- La2AgPt5Al4 (space group Cmmm): DFT-HSE06 maximum zone-centre phonon frequency ω_max of the modelled cell 394.6 cm⁻¹, LaAg3Al2–LaPt3Al2 mixing energy (P6/mmm endmembers as reference) 12.10 meV atom⁻¹